[transition-state theory on optB88-vdW//r2SCAN+rVV10] OH-terminated amorphous SiO2 (4.1 OH nm⁻²), reaction O-H* + Ru(tmm)(CO)3 → O-Ru(CO)3(tmm·H)* (Ru(tmm)(CO)3 = tricarbonyl(trimethylenemethane)ruthenium) at a full inhibitor layer of trimethoxy(phenyl)silane (bound by SiPh(OMe)3 + H* → SiC8H11O2* + CH4O; 2.1 per nm²), less one molecule per cell,, lateral cell area 1.45 nm², under 10 Pa of gas (remark: not checked against measurements; from a constrained structure, not a true saddle; one patch of a glass that a learned potential made; the product can fall back, so it assumes a further step that takes 1 s; the reference layer relaxed to a lower form; the slab has a lower form; with estimated vibrations): log10 of net reaction events per site per second at 150 °C, disregarding competing reactions = -8.6, log10 of net reaction events per site per second at 250 °C, disregarding competing reactions = -7.5, log10 of net reaction events per site per second at 350 °C, disregarding competing reactions = -8.2
[transition-state theory on r2SCAN+rVV10] amorphous Si3N4 with surface densities of 4.3 NH2 and 4.3 NH per nm², reaction N-H* + Hf(NMe2)4 → N-Hf(NMe2)3* + HNMe2 (Hf(NMe2)4 = tetrakis(dimethylamido)hafnium) at a full inhibitor layer of CF3COOH (bound by CF3COOH + NH2* → C2O2F3* + NH3; 3.4 per nm²), less one molecule per cell,, lateral cell area 1.16 nm², under 10 Pa of gas (remark: not checked against measurements; its edge-sharing tetrahedra may be unusually reactive; one patch of a glass that a learned potential made; the slab has a lower form; with estimated vibrations): log10 of net reaction events per site per second at 150 °C, disregarding competing reactions = -4.5, log10 of net reaction events per site per second at 250 °C, disregarding competing reactions = -4.7, log10 of net reaction events per site per second at 350 °C, disregarding competing reactions = -4.9
[transition-state theory on optB88-vdW//r2SCAN+rVV10] clean tungsten (110) surface, reaction [C4H7O]* + MoOCl4 → Cl* + [C4H7O]MoOCl3* at a full inhibitor layer of butanal (bound by butanal → C4H7O* + ½ H2; 4.0 per nm²), lateral cell area 1.48 nm², under 10 Pa of gas (remark: not checked against measurements; from a constrained structure, not a true saddle; the adsorbed precursor is ionized, so this holds only at about one per cell; the product can fall back, so it assumes a further step that takes 1 s; the top may be a constrained point on the way into the layer; with estimated vibrations): log10 of net reaction events per site per second at 250 °C, disregarding competing reactions = -0.2, log10 of net reaction events per site per second at 400 °C, disregarding competing reactions = -3.3, log10 of net reaction events per site per second at 550 °C, disregarding competing reactions = -5.2
[transition-state theory on rev-vdW-DF2//r2SCAN+rVV10] bare a-Al2O3, reaction aniline → NHPh* + H* (by N-H scission), lateral cell area 1.11 nm², under 10 Pa of gas (remark: this method missed its lab check on sticking probabilities; one patch of a glass that a learned potential made; the product can fall back, so it assumes a further step that takes 1 s): log10 of net reaction events per site per second at 150 °C, disregarding competing reactions = 0.2, log10 of net reaction events per site per second at 250 °C, disregarding competing reactions = 0.1, log10 of net reaction events per site per second at 350 °C, disregarding competing reactions = -1.4, log10 of net reaction events per site per second at 450 °C, disregarding competing reactions = -3.0
[transition-state theory on rev-vdW-DF2//r2SCAN+rVV10] clean copper (111) surface, reaction RuO4 → RuO3* + O* at a full inhibitor layer of benzotriazole (bound by benzotriazole → C6H4N3* + ½ H2; 4.7 per nm²), less one molecule per cell,, lateral cell area 1.48 nm², under 10 Pa of gas (remark: not checked against measurements; from a constrained structure, not a true saddle; its electronic state is in doubt; the adsorbed precursor is ionized, so this holds only at about one per cell; the inhibitors move aside, over an unknown barrier; the rate leaves out the wait in a deeper state, so may be far too fast; the top may be a constrained point on the way into the layer; with estimated vibrations): log10 of net reaction events per site per second at 150 °C, disregarding competing reactions = 1.8, log10 of net reaction events per site per second at 250 °C, disregarding competing reactions = -0.6, log10 of net reaction events per site per second at 350 °C, disregarding competing reactions = -2.5
[transition-state theory on r2SCAN+rVV10] bare TiN(100) surface, reaction MoCl5 → MoCl4* + Cl* at a full inhibitor layer of butanethiol (bound by BuSH → C4H9S* + ½ H2; 5.6 per nm²), less one molecule per cell,, lateral cell area 1.78 nm², under 10 Pa of gas (remark: not checked against measurements; from a constrained structure, not a true saddle; other bonds change too; the adsorbed precursor is ionized, so this holds only at about one per cell; the inhibitors move aside, over an unknown barrier; the reference layer relaxed to a lower form; the top may be a constrained point on the way into the layer; with estimated vibrations): log10 of net reaction events per site per second at 250 °C, disregarding competing reactions = -2.9, log10 of net reaction events per site per second at 400 °C, disregarding competing reactions = -2.4, log10 of net reaction events per site per second at 550 °C, disregarding competing reactions = -2.1
[transition-state theory on optB88-vdW//r2SCAN+rVV10] clean ruthenium (0001) surface, reaction [C6H5N]H* + Ru(dmpd)2 → [C6H5N]Ru(dmpd)* + Hdmpd (Ru(dmpd)2 = bis(2,4-dimethylpentadienyl)ruthenium) at a full inhibitor layer of aniline (bound by aniline → C6H6N* + ½ H2; 1.9 per nm²), lateral cell area 1.57 nm², under 10 Pa of gas (remark: not checked against measurements; a spectator ligand has slipped on or left its metal; with estimated vibrations): log10 of net reaction events per site per second at 150 °C, disregarding competing reactions = -13.5, log10 of net reaction events per site per second at 250 °C, disregarding competing reactions = -11.5, log10 of net reaction events per site per second at 350 °C, disregarding competing reactions = -10.0
[transition-state theory on r2SCAN+rVV10] OH-terminated amorphous TiO2 (4.1 OH nm⁻²), reaction O-H* + Ru(tmm)(CO)3 → O-Ru(CO)3(tmm·H)* (Ru(tmm)(CO)3 = tricarbonyl(trimethylenemethane)ruthenium) at a full inhibitor layer of bis(dimethylamino)dimethylsilane (bound by SiMe2(NMe2)2 + H* → SiC4H12N* + C2H7N; 2.0 per nm²), less one molecule per cell,, lateral cell area 1.46 nm², under 10 Pa of gas (remark: not checked against measurements; one patch of a glass that a learned potential made; the product can fall back, so it assumes a further step that takes 1 s; with estimated vibrations): log10 of net reaction events per site per second at 150 °C, disregarding competing reactions = -6.6, log10 of net reaction events per site per second at 250 °C, disregarding competing reactions = -7.7, log10 of net reaction events per site per second at 350 °C, disregarding competing reactions = -8.7
[transition-state theory on optB88-vdW//r2SCAN+rVV10] clean molybdenum (110) surface, reaction [C4H7O]* + Mo(NtBu)2(NMe2)2 → NMe2* + [C4H7O]Mo(NtBu)2(NMe2)* (Mo(NtBu)2(NMe2)2 = bis(tert-butylimido)bis(dimethylamido)molybdenum) at a full inhibitor layer of butanal (bound by butanal → C4H7O* + ½ H2; 5.9 per nm²), less one molecule per cell,, lateral cell area 1.54 nm², under 10 Pa of gas (remark: not checked against measurements; from a constrained structure, not a true saddle; the final products' energy is unknown; with estimated vibrations): log10 of net reaction events per site per second at 150 °C, disregarding competing reactions = -59.4, log10 of net reaction events per site per second at 250 °C, disregarding competing reactions = -49.3, log10 of net reaction events per site per second at 350 °C, disregarding competing reactions = -42.4
[transition-state theory on r2SCAN+rVV10] clean C54-TiSi2(001) surface, reaction Hf(OiPr)4 → Hf(OiPr)3* + OiPr* (with further changes of bonds; Hf(OiPr)4 = tetraisopropoxohafnium), lateral cell area 1.57 nm², under 10 Pa of gas (remark: this method missed its lab check on sticking probabilities; a higher saddle may lie on the way; a lower path may exist; includes a rearrangement of the surface; other bonds change too; the product can fall back, so it assumes a further step that takes 1 s; the slab has a lower form): log10 of net reaction events per site per second at 150 °C, disregarding competing reactions = -2.8, log10 of net reaction events per site per second at 250 °C, disregarding competing reactions = -2.1, log10 of net reaction events per site per second at 350 °C, disregarding competing reactions = -1.6, log10 of net reaction events per site per second at 450 °C, disregarding competing reactions = -1.3
[transition-state theory on r2SCAN+rVV10] OH-terminated amorphous HfO2 (6.7 OH nm⁻²), reaction Hf(NMe2)4 → HfC8H24N4(H)* (in which the surface's O-H bond parts, with what it took from the surface in brackets; Hf(NMe2)4 = tetrakis(dimethylamido)hafnium) at a full inhibitor layer of 3-hexyne (bound by hexyne + H* → C6H11*; 2.5 per nm²), less one molecule per cell,, lateral cell area 1.19 nm², under 10 Pa of gas (remark: not checked against measurements; an unconfirmed saddle; one patch of a glass that a learned potential made; the product can fall back, so it assumes a further step that takes 1 s; with estimated vibrations): log10 of net reaction events per site per second at 150 °C, disregarding competing reactions = -2.7, log10 of net reaction events per site per second at 250 °C, disregarding competing reactions = -6.2, log10 of net reaction events per site per second at 350 °C, disregarding competing reactions = -8.5